Formula & Space group & Case & Theory & Result \\
\hline
1T-titanium diselenide & P$\bar{3}$m1 & two-dimensional (2D) nanosheet, 4L & SCAN & density of states within about 0.2 eV of the Fermi level 0.227 states/eV per atom \\
rocksalt titanium nitride & Fm$\bar{3}$m & (001) face, 8.5 Å thick & DFT-PBE & density of states within about 0.2 eV of the Fermi level 0.540 states/eV per atom \\
Au$_3$AgIn & P3m1 & - & DFT-PBE & density of states within about 0.2 eV of the Fermi level 0.332 states/eV per atom \\
NbO (niobium monoxide) & Pm$\bar{3}$m & (110) face, 10.9 Å thick & DFT-PBE & density of states within about 0.2 eV of the Fermi level 0.547 states/eV per atom \\
NiSi (nickel monosilicide) & - & slab model of the (001) surface, ≈11 Å thick, Ni → Pd substitution at the outermost Ni sites & DFT (LDA) & density of states within about 0.2 eV of the Fermi level 0.322 states/eV per atom \\
AuCuSn2 & P-3m1 & (11-20) surface, 8.6 Å film & DFT-PBEsol & density of states within about 0.2 eV of the Fermi level 0.473 states/eV per atom \\
B2 ruthenium aluminide & Pm$\bar{3}$m & - & DFT-PBEsol & density of states within about 0.2 eV of the Fermi level 0.779 states/eV per atom; mean Fermi velocity 5.667 10⁵ m/s \\
Nb$_2$CN & P3m1 & (11$\bar{2}$0) face, 4.9 Å thick & DFT-r2SCAN & density of states within about 0.2 eV of the Fermi level 0.330 states/eV per atom \\
gamma-TiCu & P4/nmm & - & DFT (LDA) & density of states within about 0.2 eV of the Fermi level 0.618 states/eV per atom; mean Fermi velocity 3.680 10⁵ m/s \\
MnFeTe$_2$ & P$\bar{3}$m1 & - & DFT (LDA) & density of states within about 0.2 eV of the Fermi level 0.734 states/eV per atom; spin polarisation near the Fermi level -10.08 %; largest spin moment on one atom 3.223 μB \\
orthorhombic NiGe & Pnma & (001) surface, 11.5 Å film & DFT-PBEsol & density of states within about 0.2 eV of the Fermi level 0.459 states/eV per atom \\
face-centered cubic palladium & - & - & DFT-PBE & density of states within about 0.2 eV of the Fermi level 2.261 states/eV per atom; mean Fermi velocity 2.750 10⁵ m/s \\